Simulation summary

Compound  Symmetry  Theory  Remark  m_e* [m₀]
Cs2ZrBr5Cl  Cm, #8  r2SCAN meta-GGA  doubtful  2.10
HgZn2SeTe2  Imm2  rSCAN  -  0.07